Simulation summary

Formula, Symmetry, Theory, per-atom electron population of the occupied Bi(6s) states, Bi 6s-band center vs. E_F (occupied states) [eV], per-atom electron population of the occupied Bi(6p) states, Bi 6p-band center vs. E_F (occupied states) [eV], per-atom electron population of the occupied S(3p) states, S 3p-band center vs. E_F (occupied states) [eV]
Ca8Bi5S, I-4, r²SCAN+rVV10, 1.8, -10.02, 4.8, -1.40, 5.4, -3.16